First-principles data

Task: estimate the rev-vdW-DF2 result for F at a subsurface interstitial site of Sc-terminated ScSi(010) (c < a < b, 1.7 F nm⁻², lowest-energy position down to 2.15 Å below the surface) (remark: run without spin, though it may be magnetic; metastable, as a structure with a displaced host atom lies lower).
Answer: height of F above the clean surface's top atoms -2.11 Å, distance from F to the nearest Si 1.91 Å, distance from F to the nearest Sc 2.14 Å and Bader charge of F -0.96 e

Task: estimate the rev-vdW-DF2 result for δ-Ni₂Si(100), Ni termination, with F in a subsurface interstitial site (axes b < a < c, weakest-bound atom of a 5.7 F atoms/nm² adlayer (3 per cell), rest left on the surface, most stable site within 2.15 Å below the surface).
Answer: height of F above the clean surface's top atoms -1.73 Å, distance from F to the nearest Ni 2.06 Å, distance from F to the nearest Si 2.42 Å, distance from F to the nearest other F of the layer 4.05 Å and Bader charge of F -0.75 e

Q: What does rev-vdW-DF2 give for atomic fluorine on Ti(0001) (1.9 F/nm², most stable site) (remark: magnetic, but relaxed without spin)?
A: The height of F above the clean surface's top atoms is 1.26 Å, the distance from F to the nearest Ti is 2.09 Å and the Bader charge of F is -0.80 e.